Calculated properties

cubic Dy2O3, Si_O defect by r2SCAN (remark: this charge state isn't settled; 4f moments left out) => μ_Si in the PAW sphere at defect charge state q = +5 0.00 μ_B, μ_Si in the PAW sphere at defect charge state q = +3 0.02 μ_B
ordered Sc0.125Al0.875N in Cm, No. 8, Si_i defect, ordered phase of the alloy by r2SCAN (remark: the spin is unsure; a lower state may be missing; the guest may have taken a host atom's site; this charge state isn't settled) => μ_Si in the PAW sphere at defect charge state q = +3 0.00 μ_B
h-BN, Si_i defect by r²SCAN+rVV10 (remark: the spin is unsure; a lower state may be missing) => μ_Si in the PAW sphere at defect charge state q = +1 0.24 μ_B, μ_Si in the PAW sphere at defect charge state q = 0 0.45 μ_B, μ_Si in the PAW sphere at defect charge state q = -1 0.21 μ_B, μ_Si in the PAW sphere at defect charge state q = -3 0.20 μ_B
rhombohedral YOF in R-3m, No. 166, Si_F defect by r2SCAN (remark: this charge state isn't settled) => μ_Si in the PAW sphere at defect charge state q = 0 0.26 μ_B, μ_Si in the PAW sphere at defect charge state q = -2 0.25 μ_B, μ_Si in the PAW sphere at defect charge state q = -4 -0.01 μ_B